Computed values

Crystal & Symmetry & System & Theory & Result \\
\hline
Sr2GeS4 & P2_1/m & - & MACE-MPA-0 (machine-learned potential) & formation energy -1.41 eV per atom \\
YSc3N2 & P6_3/mmc & external pressure of 2 GPa & DFT (PBEsol) & density of states N(E) averaged over approximately EF ± 0.4 eV 0.693 states/eV per atom \\